Calculated properties

Within RPBE ΔSCF on r2SCAN+rVV10 geometries, a Mo atom (in ClMoO2; bonded to 2 O and Cl, and to Co of the surface) of the adsorbed product of the step MoO2Cl2 → MoO2Cl* + Cl* on pristine cobalt (0001) substrate (adsorption density 1.19 nm⁻²) (remark: its lab check passed, but had no case like this; its calibration, in a metal, may not carry over; the product may have lower forms; less sure for a transition metal in a compound) is found to have a Mo 3d5/2 binding energy (referenced to the Fermi level, calibrated to one measured line) of 229.24 eV. HCOOH(ads) → CHOH(ads) + O(ads) on acetylacetonate-covered Rh(211) (1.7 ligands/nm²) (1.78 nm² cell, acac: acetylacetonate) was studied in optB88-vdW//rev-vdW-DF2 (remark: the same calculation in rev-vdW-DF2 missed its lab check on clean surfaces' barriers; any barrier to entering the layer is left out), where its transition-state energy relative to the gas-phase reactant equals -0.02 eV. Within r2SCAN+rVV10 with HSE06 band edges + a hydrogenic model with r2SCAN's band mass, Zr on Bi's site in rhombohedral Bi2Se3 (R-3m) (in the growth that favours it most, with chemical potentials relative to the elements of -3.26 eV for Zr and 0 eV for Bi) (remark: not checked against measurements) is found to have a formation energy at the VBM for charge state 0 of 0.47 eV. Within r2SCAN meta-GGA, the O self-interstitial next to the O self-interstitial in o-hafnia (Pca2_1, no. 29) (charge 0, at a 3-fold site of O, C1 symmetry, atom: one of the defect's two O, with 1 O and 3 Hf as neighbours) is found to have an on-site force constant along the stiffest axis (all other atoms fixed) of 29.6 eV/Å², an on-site force constant along the intermediate principal axis (all other atoms fixed) of 19.2 eV/Å² and a smallest eigenvalue of the on-site force-constant matrix with all other atoms held fixed of 4.71 eV/Å². An O atom (bonded to 2 In and 1 Ga; 2.65 Å from the defect) at an O vacancy (charge +2; the missing O was bonded to 4 In; nearest metals In at 2.1 Å, In at 2.2 Å, In at 2.5 Å, In at 2.6 Å and Zn at 3.4 Å) in amorphous In-Ga-Zn oxide (In:Ga:Zn = 10:1:1) was studied in HSE06 on r2SCAN geometries (remark: such values missed their lab check; a learned potential made the glass), where its ¹⁷O NMR quadrupolar coupling parameter C_Q equals 6.29 MHz. An Au-on-Ga substitution in alpha-gallium(III) nitride (charge +1, spin 3/2, about C3v symmetry, nucleus: Ga with 4 N at 1.94 to 1.95 Å, 5.52 Å from the atom with the most spin, mean of 3 alike) was studied in HSE06 hybrid DFT (remark: the isotropic part lacks core polarization), where its smallest-magnitude principal value of the ⁶⁹Ga hyperfine tensor equals -2.09 MHz, its ⁶⁹Ga principal hyperfine coupling constant (second largest in magnitude) equals -2.47 MHz and its largest-magnitude principal value of the ⁶⁹Ga hyperfine tensor equals -2.52 MHz. Within PBEsol ΔSCF on r2SCAN+rVV10 geometries, a surface Zn atom (bonded to 2 O and 2 F, and to Cl of the adsorbate; 2.6 Å below the adsorbate-free surface's top heavy atom) beside reacted TiCl4 (split into Cl3Ti (on F, O and Zn) and Cl (on Zn)) on fluorinated ZnO(10-10) surface of wurtzite, 11.9 F per nm² (adsorption density 0.75 nm⁻²) (remark: its lab check passed, but had no case like this; the surface is metastable, as it has a lower form; its calibration, in a metal, may not carry over; other products may be lower) is found to have a binding energy E_b of the zinc 2p3/2 level with respect to the vacuum level of the surface without adsorbates (calibrated to one measured line) of 1028.41 eV. The band of the antisymmetric C-H stretch of CH2 bonded to C and N (the lower in wavenumber of 2 such; one mode per cell) at the reacting site before the step O-H* + (O)2Hf(NEtMe)2* → (O)3Hf(NEtMe)* + HNEtMe (earlier: Hf(NEtMe)4 binds at O-H and loses NEtMe as HNEtMe, then the grafted group loses NEtMe as HNEtMe to another O-H) on amorphous SiO2 surface with 4.1 OH groups per nm² (supercell cross-section 1.5 nm²) was studied in rev-vdW-DF2 (remark: one small patch, and a learned potential made the glass), where its avg. bond length (stretching bonds) equals 1.111 angstrom.